Within transition-state theory on HSE06-D3(BJ)//r2SCAN+rVV10, tetraisopropoxohafnium adsorbed on amorphous SiO₂ with 4.1 OH/nm² (lateral cell area: 1.45 nm²) (remark: not checked against measurements; one patch of a glass that a learned potential made; the slab has a lower form) is found to have an Arrhenius activation energy of molecular desorption at 250 °C of 1.66 eV, a log10 k_des (k_des in s⁻¹) for desorption of the intact molecule at 150 °C of 1.5, a log10 k_des (k_des in s⁻¹) for desorption of the intact molecule at 250 °C of 5.3, a log10 k_des (k_des in s⁻¹) for desorption of the intact molecule at 350 °C of 7.8 and a log10 k_des (k_des in s⁻¹) for desorption of the intact molecule at 450 °C of 9.6.